When Sc4RuTe (P21/m, #11) is calculated with r2SCAN, the magnetic moment per atom is 0.0 μ_B/atom.